Li2CdZnP2 [R3m], (01-15) surface by r2SCAN → γ_surf 0.62 J m⁻²
Fe5Pt3(001) slab [#123] by r2SCAN → γ_surf 2.29 J m⁻²
W2AlSi3(101) slab [#99] by r2SCAN → γ_surf 2.48 J m⁻²
La2Au17(11-20) slab [#166] by r2SCAN → γ_surf 0.88 J m⁻²
Pt4AlGe3(001) slab [#8] by r2SCAN → γ_surf 1.13 J m⁻²
LaGaTe2(0001) slab [#166] by r2SCAN (remark: may be polar) → γ_surf 0.54 J m⁻²
SrAg2SnS4(011) slab [#23] by r2SCAN → γ_surf 0.38 J m⁻²
LiHf4N5(001) slab [#87] by r2SCAN+rVV10 → γ_surf 1.76 J m⁻²
CuTaO3(010) slab [#12] by r2SCAN → γ_surf 0.95 J m⁻²
Mg3ZnO4(310) slab [#221] by r2SCAN → γ_surf 1.48 J m⁻²
Zn5Se4S(101) slab [#119] by r2SCAN → γ_surf 0.53 J m⁻²
In2Te(10-10) slab [#164] by r2SCAN → γ_surf 0.25 J m⁻²
CsCuSe4(001) slab [#19] by r2SCAN → γ_surf 0.14 J m⁻²
X2-Y2SiO5 [C2/c], (20-1) surface by r2SCAN → γ_surf 1.10 J m⁻²
Sc2Ta2C3(101) slab [#12] by r2SCAN → γ_surf 2.00 J m⁻²
La2MgPd2 [P4/mbm], (310) surface by r2SCAN → γ_surf 0.97 J m⁻²
La6Ir3Zn(20-1) slab [#11] by r2SCAN → γ_surf 0.54 J m⁻²
Y16Mo15O44(AsO4) [#2], (1-10) slab by r2SCAN+U (remark: may be polar) → γ_surf 1.52 J m⁻²
tetragonal tungsten monoboride(112) slab by PBEsol → γ_surf 2.71 J m⁻²
TiMnBe4 [F-43m], (111) surface by r2SCAN → γ_surf 2.67 J m⁻²
CuNb4Te2Se6 [C2/m], (100) surface by r2SCAN+rVV10 → γ_surf 0.17 J m⁻²
ZrAu3(021) slab [#59] by PBEsol → γ_surf 1.30 J m⁻²
Nb3SiN(131) slab [#63] by r2SCAN → γ_surf 2.02 J m⁻²
Ti4MoC5(10-10) slab [#194] by r2SCAN → γ_surf 3.16 J m⁻²